DFT results

Task: estimate the GGA-PBEsol result for LaPdPb2 (space group P4/mmm).
Answer: transverse speed of sound in a polycrystal 1.557 km/s and elastic Debye temperature 177.7 K

Q: What does GGA-PBEsol give for RuPd (space group P4/mmm)?
A: The transverse speed of sound in a polycrystal is 3.208 km/s and the elastic Debye temperature is 443.6 K.